When a Ga_Al center in ScAl3 (space group #221) is calculated with RPBE (remark: not checked against measurements), the E_f − E_f,min for Ga sites, Al-rich limit bounded by zero native defect formation energy is 0.00 eV, the E_f − E_f,min for Ga sites, Sc-rich limit bounded by zero native defect formation energy is 0.00 eV and the ΔE_f relative to the most stable Ga site (midpoint chemical potentials) is 0.00 eV.